First-principles data

A gain peak (mostly the umbrella of CH3 bonded to Ge) in the infrared difference spectrum (after less before, reacting groups only, field normal to the surface, 20 cm-1 line width) of the step SiH3CH3(g) → SiH3* + CH3* (at neighbouring atoms of two dimers in one row (bare Ge and bare Ge)) on Si(001)-(2×1) surface terminated with hydrogen except at the reaction site (2.4 nm² cell) was studied in r2SCAN+rVV10 (remark: not checked against measurements; this method's intensities are noisy on Si and Ge, and weak ones by twofold or more; the product may have lower forms), where its gain in integrated IR intensity per cell, taken as that of one line of matching height equals 2.6 km/mol.

A gain peak (mostly the O-H stretch of hydrogen-bonded OH bonded to Si) in the infrared difference spectrum (after less before, reacting groups only, field normal to the surface, 20 cm-1 line width) of the step O-H* + InMe3 → O-InMe2* + CH4 on alpha-cristobalite SiO2 (101) surface carrying 4.9 × 10¹⁴ single silanols/cm² (1.6 nm² cell) was studied in r2SCAN+rVV10 (remark: not checked against measurements; the product may have lower forms), where its gain in integrated IR intensity per cell, taken as that of one line of matching height equals 6.5 km/mol.